According to r2SCAN, AuAlS2 [C2/c] has a shortest distance from Al to its first shell of neighbours of 2.370 Å and a longest distance from Al to its first shell of neighbours of 2.490 Å.